compound; space group; theory; electron DOS mass m_de [mₑ]; electron effective density of states (Nc) at room temperature [cm⁻³]; energy separation to the next conduction band [eV]; hole effective mass m_p* [mₑ]; m_dh* [mₑ]; N_V (300 K) [cm⁻³]
rhombohedral PaOSBr; R3m; r²SCAN+rVV10; 27; 3.5e+21; 0.06; 1.6; 2.7; 1.1e+20